Calculated properties

compound, space group, theory, result
GaAu6CuBa2, "R-3m, no. 166", r²SCAN, cell volume per atom 24 Å3/atom
Mg2CuAu8, Immm, r²SCAN, real part ε1 of the complex permittivity for 633 nm light -16; imaginary permittivity ε″ at 633 nm 9.4
Tl3La2ScS6, C2/m, r²SCAN + spin-orbit coupling, spin splitting ΔEVB 0.00 meV; valence-band spin-splitting strength αv 0.00 eV Å; conduction-band spin splitting 0.00 meV; conduction-band spin-splitting coefficient α 0.00 eV Å
PtYCa, "P-62m, no. 189", r²SCAN, electric field gradient (EFG) Vzz at calcium nuclei 1.48 ×10²¹ V/m²; EFG asymmetry (Ca) 0.06; Ca quadrupolar coupling magnitude 1.46 MHz; highest Ca NQR frequency 0.313 MHz; electric field gradient (EFG) Vzz at yttrium nuclei -3.51 ×10²¹ V/m²; EFG asymmetry (Y) 0.20
V2Ru3Ir, P2/m, r²SCAN, rigidity modulus 132 GPa; elastic modulus (E) 345 GPa; ν 0.31; density 12.2 g/cm³; bulk modulus of elasticity 297 GPa; AU 0.28
Al2Zn9Ba, "I4_1/amd, no. 141", r²SCAN, closest Zn–Al contact distance 2.64 Å; closest Ba–Zn contact distance 3.38 Å
Co2Zr4N, "Fd-3m, no. 227", r²SCAN, cell volume per atom 16 Å3/atom
Pd2MgCa, "P4/mmm, no. 123", r²SCAN, σ_abs/V for a small spherical nanoparticle in water at λ = 400–700 nm 36 μm²/μm³; σ_abs/V for a small spherical nanoparticle in water at λ = 700–1350 nm 4.6 μm²/μm³
CsCl-type TlTm, -, r²SCAN, σ_abs/V for a small spherical nanoparticle in water at λ = 400–700 nm 15 μm²/μm³; σ_abs/V for a small spherical nanoparticle in water at λ = 700–1350 nm 4.4 μm²/μm³
Pd6SrSb4, "P-6m2, no. 187", r²SCAN, number of electrons in occupied 4d states per Pd atom 9.4; occupied Pd 4d band center relative to the Fermi level -3.29 eV; number of electrons in occupied 5s states per Sb atom 1.6; occupied Sb 5s band center relative to the Fermi level -10.05 eV; number of electrons in occupied 5p states per Sb atom 3.5; occupied Sb 5p band center relative to the Fermi level -3.85 eV
CaVSi2O7, C2, r²SCAN+U, DOS effective mass md* of the conduction band 4.3 m_e; Nc at 300 K 2.2e+20 cm^-3; CB1–CB2 separation within the CBM spin channel 0.04 eV; ΔE from CBM to opposite-spin CBM 0.83 eV; hole effective mass mp* 9.3 m_e; valence-band density-of-states effective mass 6.4 m_e
C16H12N2O4PbS, "P-1, no. 2", r²SCAN+rVV10 shifted to the HSE06 gap, "index of refraction at 34° to the a-axis for a wavelength of 589 nm 1.70; refractive index (589 nm, 27° from c) 2.03; refractive index n at 49° from [010] (λ = 589 nm) 2.19"
RuZrY, "P-62m, no. 189", r²SCAN, D(EF) 1.11 per eV per atom
BiGdSr4O8, "P2/m, no. 10", r²SCAN, hole effective mass along b 1.3 m_e; mh* (∥ a) 14 m_e
Zr2NiRh, Amm2, r²SCAN, unscreened Drude plasma frequency ħω_p 4.04 eV; minimum unscreened plasma energy over polarizations 3.54 eV; position of the lowest plasmon resonance 13.74 eV; plasmonic figure of merit −ε′/ε″ at 633 nm 0.02; opaque-surface solar absorptance α_sol 41 %; luminous transmittance T_lum for a 10 nm thin film 22 %
Zr3GeO8, I-42m, r²SCAN, conduction-band effective mass parallel to the ab plane 1.2 m_e; effective electron mass in the c direction 3.8 m_e
CaVF5, C2/c, r²SCAN+U, elastic modulus c46 -9.7 GPa
Fr4FeSbCl12, P4/mmm, r²SCAN+U+rVV10, calculated band gap with SOC 1.01 eV
C10H10AgN3O5, "P-1, no. 2", r²SCAN+rVV10, number of electrons in occupied 2p states per N atom 3.0; normalized first moment of the occupied N 2p projected density of states about the VBM -5.81 eV; number of electrons in occupied 1s states per H atom 0.6; normalized first moment of the occupied H 1s projected density of states about the VBM -6.67 eV
ordered Sc3PSe0.5S1.5, "C2/m, no. 12", r²SCAN, interband ε2 at 3 eV 5.4; interband ε2 at 5 eV 7.2
GaCuNaF6, "P-31c, no. 163", r²SCAN, enthalpy of formation -2.6 eV per atom
SnAu2BaSb, "I-4m2, no. 119", r²SCAN+rVV10, mean Ba Bader volume 27.0 Å^3; mean Au Bader volume 27.0 Å^3; mean Sn Bader volume 24.0 Å^3; mean Sb Bader volume 26.7 Å^3
OsK2COBr5, "Pnma, no. 62", r²SCAN+rVV10, electron effective mass m* 33.00 m_e
NbFeIr, Imma, r²SCAN, elastic modulus c44 122 GPa; elastic modulus c55 134 GPa; elastic modulus c66 87.8 GPa
MoNbSr2O6, "C2/m, no. 12", HSE06, maximum magnitude of the atomic-sphere moment μ(Mo) 1.58 μB
chromium orthoniobate (CrNbO4), "I-4m2, no. 119", r²SCAN+U, closest Nb–O contact distance 1.97 Å; closest Cr–O contact distance 1.99 Å
ScYLa2O6, "P2_1/c, no. 14", HSE06, calculated Eg (direct) 6.15 eV; calculated band gap with SOC 6.11 eV
SnCu2Hf2, "Cmmm, no. 65", r²SCAN, bulk modulus 129 GPa
RaClF, "P4/nmm, no. 129", r²SCAN+rVV10, number of electrons in occupied 3p states per Cl atom 5.8; normalized first moment of the occupied Cl 3p projected density of states about the VBM -0.60 eV; number of electrons in occupied 2p states per F atom 5.8; normalized first moment of the occupied F 2p projected density of states about the VBM -1.97 eV
Co9WNb2, "P4/mmm, no. 123", r²SCAN, shortest Co–Co distance 2.51 Å; closest W–Co contact distance 2.51 Å; closest Nb–Co contact distance 2.55 Å
Sn4Mg2Ba, "Immm, no. 71", r²SCAN, "lightness (L*) 78; a* -2; b* value -5; CIE 1976 a,b chroma 5"
TaSrTeO6, "P-31c, no. 163", r²SCAN, Drude plasma frequency 1.49 eV; Fermi velocity vF (rms) 1.75 ×10⁵ m/s; ρλ 40.8 ×10⁻¹⁶ Ω m²; minimum plasma frequency 0.34 eV; maximum Drude plasma frequency 1.81 eV; resistivity scaling figure of merit ρλ for the best axis 27.9 ×10⁻¹⁶ Ω m²